First-principles data

[r²SCAN+rVV10] RbLuCuSe3 (#63): imaginary dielectric function ε_2 (interband only) at 0.5 eV = 17, imaginary dielectric function ε_2 (interband only) at 0.75 eV = 6.2, imaginary dielectric function ε_2 (interband only) at 1 eV = 2.9, imaginary dielectric function ε_2 (interband only) at 1.25 eV = 1.4, imaginary dielectric function ε_2 (interband only) at 1.5 eV = 1.3, imaginary dielectric function ε_2 (interband only) at 2 eV = 1.4
[r²SCAN] LaAu2Zn (#62): magnitude of C_Q(Zn) = 9.33 MHz, highest Zn NQR frequency = 2.72 MHz
[r²SCAN+rVV10] ordered Rb0.4Li0.6Br (#12): energy separation ΔE to the next valence band = 0.10 eV
[r²SCAN] Na6BeO4 (#186): minimum beryllium–oxygen bond distance d_min = 1.69 Å, minimum sodium–oxygen bond distance d_min = 2.29 Å